Calculated properties

formula	space group	theory	result
Sc₂MgNi₂	P4/mbm	DFT-r2SCAN	free-carrier plasma energy without interband screening 3.91 eV; smallest principal value of unscreened ħω_p 2.82 eV; lowest plasmon frequency 12.54 eV; quasi-static Q_LSPR (−ε_1/ε_2) at 633 nm 0.44; solar absorptivity of the opaque material 36 %; visible light transmission (VLT) through a 10 nm film 31 %
Ba₃Ga₂GeSi	Imm2	DFT-r2SCAN	free-carrier plasma energy without interband screening 2.16 eV; smallest principal value of unscreened ħω_p 0.72 eV; lowest plasmon frequency 10.61 eV; solar absorptivity of the opaque material 58 %; visible light transmission (VLT) through a 10 nm film 31 %; energy width ΔE of the hyperbolic window 0.27 eV
SrAuGa2Sn	Imm2	DFT-r2SCAN	free-carrier plasma energy without interband screening 4.73 eV; smallest principal value of unscreened ħω_p 4.11 eV; lowest plasmon frequency 12.40 eV; quasi-static Q_LSPR (−ε_1/ε_2) at 633 nm 0.09; solar absorptivity of the opaque material 38 %; visible light transmission (VLT) through a 10 nm film 24 %
Hf2V2GeSi	P4mm	DFT-r2SCAN	free-carrier plasma energy without interband screening 3.76 eV; smallest principal value of unscreened ħω_p 2.76 eV; lowest plasmon frequency 18.53 eV; solar absorptivity of the opaque material 43 %; visible light transmission (VLT) through a 10 nm film 21 %; energy width ΔE of the hyperbolic window 0.00 eV
TiCo₂Ga₅	I4/mmm	DFT-r2SCAN	free-carrier plasma energy without interband screening 3.00 eV; smallest principal value of unscreened ħω_p 2.43 eV; lowest plasmon frequency 15.96 eV; solar absorptivity of the opaque material 46 %; visible light transmission (VLT) through a 10 nm film 17 %; energy width ΔE of the hyperbolic window 0.00 eV
Sr₃Pd₂Sb₄	C2/m	r2SCAN+rVV10	free-carrier plasma energy without interband screening 2.62 eV; smallest principal value of unscreened ħω_p 1.50 eV; lowest plasmon frequency 12.15 eV; solar absorptivity of the opaque material 58 %; visible light transmission (VLT) through a 10 nm film 30 %; energy width ΔE of the hyperbolic window 0.27 eV
La₈P₃SeS₄	R-3m	r2SCAN+rVV10	free-carrier plasma energy without interband screening 4.05 eV; smallest principal value of unscreened ħω_p 3.96 eV; lowest plasmon frequency 1.73 eV; above-plasmon transparency window width 0.35 eV; solar absorptivity of the opaque material 51 %; visible light transmission (VLT) through a 10 nm film 80 %
Y₂MgAu₄Zn₃	P-4m2	DFT-r2SCAN	free-carrier plasma energy without interband screening 5.53 eV; smallest principal value of unscreened ħω_p 4.44 eV; lowest plasmon frequency 10.20 eV; quasi-static Q_LSPR (−ε_1/ε_2) at 633 nm 1.4; solar absorptivity of the opaque material 27 %; visible light transmission (VLT) through a 10 nm film 45 %
Ni₆SnGe	P4/mmm	DFT-r2SCAN	free-carrier plasma energy without interband screening 1.96 eV; lowest plasmon frequency 17.41 eV; quasi-static Q_LSPR (−ε_1/ε_2) at 633 nm 0.70; solar absorptivity of the opaque material 33 %; visible light transmission (VLT) through a 10 nm film 24 %; energy width ΔE of the hyperbolic window 0.00 eV
PrScSi	I4/mmm	DFT-r2SCAN	free-carrier plasma energy without interband screening 2.22 eV; smallest principal value of unscreened ħω_p 1.58 eV; lowest plasmon frequency 13.70 eV; solar absorptivity of the opaque material 52 %; visible light transmission (VLT) through a 10 nm film 29 %; energy width ΔE of the hyperbolic window 0.00 eV
SrLa₃Au₄	P4/mmm	DFT-r2SCAN	free-carrier plasma energy without interband screening 4.80 eV; lowest plasmon frequency 10.72 eV; quasi-static Q_LSPR (−ε_1/ε_2) at 633 nm 0.59; solar absorptivity of the opaque material 37 %; visible light transmission (VLT) through a 10 nm film 43 %; energy width ΔE of the hyperbolic window 0.00 eV
Ba₂CuAu₆Ge	R-3m	DFT-r2SCAN	free-carrier plasma energy without interband screening 4.16 eV; smallest principal value of unscreened ħω_p 3.28 eV; lowest plasmon frequency 9.54 eV; quasi-static Q_LSPR (−ε_1/ε_2) at 633 nm 0.26; solar absorptivity of the opaque material 42 %; visible light transmission (VLT) through a 10 nm film 34 %
ZrZnSb₂	Amm2	DFT-r2SCAN	free-carrier plasma energy without interband screening 5.03 eV; smallest principal value of unscreened ħω_p 4.05 eV; lowest plasmon frequency 16.24 eV; solar absorptivity of the opaque material 44 %; visible light transmission (VLT) through a 10 nm film 22 %; energy width ΔE of the hyperbolic window 0.00 eV
Ti4Rh3Zn	P4/mmm	DFT-r2SCAN	free-carrier plasma energy without interband screening 3.77 eV; smallest principal value of unscreened ħω_p 3.44 eV; lowest plasmon frequency 12.09 eV; solar absorptivity of the opaque material 42 %; visible light transmission (VLT) through a 10 nm film 23 %; energy width ΔE of the hyperbolic window 0.00 eV
La₂Ru₅B₄	Fmmm	DFT-r2SCAN	free-carrier plasma energy without interband screening 3.01 eV; smallest principal value of unscreened ħω_p 2.67 eV; lowest plasmon frequency 13.20 eV; solar absorptivity of the opaque material 45 %; visible light transmission (VLT) through a 10 nm film 30 %; energy width ΔE of the hyperbolic window 0.00 eV
PdPtCu₃	C2/m	DFT-r2SCAN	free-carrier plasma energy without interband screening 5.64 eV; smallest principal value of unscreened ħω_p 5.15 eV; quasi-static Q_LSPR (−ε_1/ε_2) at 633 nm 0.59; solar absorptivity of the opaque material 32 %; visible light transmission (VLT) through a 10 nm film 24 %; energy width ΔE of the hyperbolic window 0.00 eV
SrRh₃Al₂	P6/mmm	DFT-r2SCAN	free-carrier plasma energy without interband screening 5.23 eV; smallest principal value of unscreened ħω_p 3.41 eV; lowest plasmon frequency 13.01 eV; quasi-static Q_LSPR (−ε_1/ε_2) at 633 nm 0.82; solar absorptivity of the opaque material 35 %; visible light transmission (VLT) through a 10 nm film 37 %
NbCuIn₂	P4/mmm	DFT-r2SCAN	free-carrier plasma energy without interband screening 4.27 eV; smallest principal value of unscreened ħω_p 4.22 eV; lowest plasmon frequency 13.69 eV; solar absorptivity of the opaque material 53 %; visible light transmission (VLT) through a 10 nm film 26 %; energy width ΔE of the hyperbolic window 0.00 eV
ScAg2Si2	I4/mmm	DFT-r2SCAN	free-carrier plasma energy without interband screening 4.20 eV; lowest plasmon frequency 14.76 eV; solar absorptivity of the opaque material 45 %; visible light transmission (VLT) through a 10 nm film 26 %; energy width ΔE of the hyperbolic window 0.00 eV; average interband dielectric loss factor ε″ over the 800–2500 nm band 31
BaPtZnSn₂	P4/nmm	DFT-r2SCAN	free-carrier plasma energy without interband screening 4.69 eV; smallest principal value of unscreened ħω_p 3.40 eV; lowest plasmon frequency 11.73 eV; quasi-static Q_LSPR (−ε_1/ε_2) at 633 nm 0.20; solar absorptivity of the opaque material 43 %; visible light transmission (VLT) through a 10 nm film 33 %
Ca₃Ni₂Cu₂P₄	P-3m1	DFT-r2SCAN	free-carrier plasma energy without interband screening 3.44 eV; smallest principal value of unscreened ħω_p 0.38 eV; lowest plasmon frequency 16.24 eV; solar absorptivity of the opaque material 56 %; visible light transmission (VLT) through a 10 nm film 44 %; energy width ΔE of the hyperbolic window 0.51 eV
Mg₃Ga₄Al₇	C2/m	DFT-r2SCAN	free-carrier plasma energy without interband screening 5.23 eV; smallest principal value of unscreened ħω_p 3.97 eV; lowest plasmon frequency 14.30 eV; quasi-static Q_LSPR (−ε_1/ε_2) at 633 nm 0.45; solar absorptivity of the opaque material 24 %; visible light transmission (VLT) through a 10 nm film 8 %
W₂MoB	Cmcm	DFT-r2SCAN	free-carrier plasma energy without interband screening 4.43 eV; smallest principal value of unscreened ħω_p 3.98 eV; solar absorptivity of the opaque material 39 %; visible light transmission (VLT) through a 10 nm film 15 %; energy width ΔE of the hyperbolic window 0.00 eV; average interband dielectric loss factor ε″ over the 800–2500 nm band 47
LaNiRh2B	P4/mmm	DFT-r2SCAN	free-carrier plasma energy without interband screening 2.87 eV; smallest principal value of unscreened ħω_p 2.25 eV; lowest plasmon frequency 13.61 eV; solar absorptivity of the opaque material 48 %; visible light transmission (VLT) through a 10 nm film 19 %; energy width ΔE of the hyperbolic window 0.00 eV